DFT results

According to r2SCAN ΔSCF, an O atom (neighbours Zn at 1.91 Å (which has 4 O), Zn at 1.92 Å (5 O), In at 2.03 Å (5 O)) in amorphous InGaZnO<sub>4</sub> generated with a cooling rate of 270 K/ps (quenched structure 3, no defects) (remark: not checked against measurements; a learned potential made the glass) has an O 1s BE shift vs. mean O BE of the defect-free film of -0.78 eV.